- clean Mo(110), C atom (bonded to 3 H and N; one of 4 alike) of intact adsorbed Mo(NtBu)2(NMe2)2, at a coverage of 0.65/nm²: PBEsol ΔSCF on r2SCAN+rVV10 geometries (remark: not checked against measurements; at best metastable, as a reacted form is lower) core-level C 1s binding-energy shift (relative to C bonded to 3 H and N in gaseous Mo(NtBu)2(NMe2)2, after adding the adsorbate-free surface's work function) -0.63 eV
- BaF2 (111), reaction Ba* + 2 F* + SiH4(g) → Ba vacancy + BaHF(g) + SiH3F(g) at a top Ba atom (originally bonded to 7 F), A = 1.48 nm² per surface cell: r2SCAN+rVV10 (remark: this method missed its lab check on which materials etch) total reaction energy per atom removed 7.22 eV
- single Zr adatom at an A step (with a square microfacet) of Co(0001): transition-state theory on RPBE (remark: the same calculation in r2SCAN+rVV10 missed its lab check on barriers) jump rate per path over the step edge to the lower terrace at 25 °C 4.2 s⁻¹, jump rate per path over the step edge to the lower terrace at 100 °C 860 s⁻¹, jump rate per path over the step edge to the lower terrace at 250 °C 370000 s⁻¹, jump rate per path over the step edge to the lower terrace at 400 °C 1.1e+07 s⁻¹
- Br-doped wurtzite CdS (P6₃mc) with Br on 2.78% of the S sites (5.5×10²⁰ cm⁻³), periodically repeated neutral impurity, at the pure host's r2SCAN+rVV10 lattice constants, SOC not included: LAK on r2SCAN geometries (remark: not checked against measurements) electron–dopant coupling strength (RMS matrix element × cell volume, Δk = 0.47 Å⁻¹, 0.85 eV from the CB edge) 61 eV Å³
- α-GaN, B–Sn complex (BGa–SnGa), charge +1, C1 symmetry, local vibrational mode: the 5th highest of 7, in a phonon gap: r2SCAN (remark: its lab check passed, but had no case like this) wave number within the harmonic approximation 466 cm-1, harmonic vibrational frequency with the defect's ¹¹B replaced by ¹⁰B 471 cm-1
- wurtzite GaN with Li on 8.33% of the cation sites and Zr on 16.7% of the cation sites, stress-free, one quasi-random Ga36Zr8Li4N48 cell: r2SCAN (remark: not checked against measurements) cell length a 3.273 angstrom, unit-cell dimension along the c axis 5.194 angstrom
- Au lattice diffusion in face-centred cubic Rh: r2SCAN (remark: this method missed its lab check) E(substitutional Au) − E(most stable Au state there) 0.00 eV, energy of the Au_Rh–v_Rh pair above the most favourable Au configuration there 1.56 eV
- 4H-SiC (P63mc), Mg on Si's site next to vanadium (V, which isn't a vacancy) on Si's site, 4H polytype, charge 0, spin 1/2, on the hexagonal site of Si and the quasi-cubic site of Si, about C1 symmetry, nucleus: C with 3 Si at 1.85 to 1.86 Å and 1 Mg at 2.16 Å, with the most spin: r2SCAN on HSE06 geometries (remark: in a test radical the isotropic part was over 25% off the all-electron value) A_iso(¹³C) 62.6 MHz, anisotropic ¹³C HFC A_aniso (A∥ = A_iso + 2A_aniso) 41.5 MHz
- short-circuited TiN(111)/Hf0.5Zr0.5O2(001)/TiN(111) capacitor with a polar Pca2_1 film and N-terminated electrodes, 8 cation planes thick, ordered alloy, rock-salt TiN strained to fit the film, abrupt single-domain model, polarization counted from cubic fluorite, with 1/2 O added and 1/2 H added for each outermost cation at its top interface, polarized toward the top interface: r2SCAN+rVV10 (remark: not checked against measurements; an electrode reconstructed) polarisation perpendicular to the film for its central atomic structure at E = 0, relative to Fm-3m fluorite 56.8 μC/cm2, electric displacement D at the film center 57.4 μC/cm2, out-of-plane strain at the film centre with respect to bulk constrained to the same in-plane lattice -0.1 %
- c-BP, Pb substituting for B (PbB): DD-RSH-CAM (remark: this charge state isn't settled) nearest-neighbour Pb–P distance, charge state +1 2.33 angstrom, Pb dopant offset from the lattice site at q = +1 0.07 angstrom, nearest-neighbour Pb–P distance, charge state 0 2.37 angstrom, Pb dopant offset from the lattice site at q = 0 0.08 angstrom
- octafluorocyclobutane adsorbed on Si(100)-(2×1), with one NH2 and one H on each dimer, and every NH2 on the same side of the row, not dissociated, surface concentration 0.85E14 cm-2: r2SCAN+rVV10 (remark: not checked against measurements) E_ads (negative for stable adsorption) -0.35 eV
- wurtzite ZnO with Be on 25% of the cation sites, (0001) film at +1% biaxial strain, one quasi-random Zn36Be12O48 cell, lowest unconstrained path found for polarization reversal in 48 formula units: LDA (remark: not checked against measurements) energy barrier for polarization reversal 60.5 meV per formula unit
- glassy In2O3, O atom (neighbours In at 2.05 Å (which has 6 O), In at 2.13 Å (6 O), In at 2.14 Å (6 O)), defect-free, melt-quenched sample 6, broadened by 1 eV, energy scale aligned to the experimental peak of ZnO: LAK with a full core hole on r2SCAN geometries (remark: such values missed their lab check; a learned potential made the glass) O K-edge absorption onset at a cross section of 0.25 Mb 531.38 eV, O K-edge absorption centroid position in the 528–548 eV window 538.15 eV, X-ray absorption peak energy Ep (O K edge, 1st of 3 peaks) 532.8 eV, O K-edge absorption peak energy (2nd of 3 peaks) 537.0 eV, hν at O K-edge XAS peak 3 of 3 539.1 eV
- gaseous MoO2Cl(NEtMe), name: chloro(ethylmethylamido)dioxomolybdenum: binary-encounter-Bethe (BEB) theory on G0W0 levels//ωB97X-D3(BJ) (remark: not checked against measurements) σ_max (total electron-impact ionization) 21.5 Å², incident electron energy at maximum ionization cross section 80 eV
- amorphous phase of In-Ga-Zn-O with 5:1:3 cation stoichiometry, Zn atom (bonded to 4 O; 2.54 Å from the defect) at interstitial H (charge -1; as a hydroxyl; nearest metals Zn at 2.5 Å, Zn at 2.8 Å, In at 2.8 Å, In at 2.8 Å and Zn at 2.8 Å): HSE06 on r2SCAN geometries (remark: such values missed their lab check; a learned potential made the glass; it may ionize in a larger cell; metals trap two of the electrons, and in HSE06 such forms are almost never as stable as charge +1; includes a lasting rearrangement of the glass) ⁶⁷Zn NQCC (C_Q) 26.8 MHz
- Si–Si scission by OH⁻(aq) at SiH-Si in a Si(111) cluster model (corner site, H-terminated Si10 cage), 3 added explicit waters, c(etchant) = 1 mol/L, along the associative path: r2SCAN-D4/SMD//B3LYP-D4 (remark: this method missed its lab check) Δ‡G at 25 °C (greatest increase from the reactants or any preceding local minimum) 55.9 kJ/mol, log10 of the per-bond transition state theory rate in s⁻¹ at 25 °C in 1 M etchant 3.0